formula, symmetry, theory, result
monoclinic Ba₆O₅F, C2/m, DFT (r2SCAN), dip position in the reflection spectrum 680 nm; reflectivity at the dip 0.0 %
tetragonal MgNi₂Al₃, P4/mmm, DFT (r2SCAN), average Mg Bader charge 1.49 e; average Ni Bader charge -2.00 e; average Al Bader charge 0.84 e